Calculated properties

When 211 MAX phase Zr$_{2}$AlC (element: C) is calculated with r2SCAN, initial state alone, the site-averaged C 1s BE (initial-state approximation) is 282.87 eV and the largest initial-state C 1s core-level shift between any two sites is 0.00 eV.